When La on W's site at the top of the slip by 1/2[1-11] on (110) in W [Im-3m] is calculated with RPBE on r2SCAN geometries (remark: not checked against measurements), the segregation energy at the site closest to the fault plane (negative = bound) is -1.501 eV.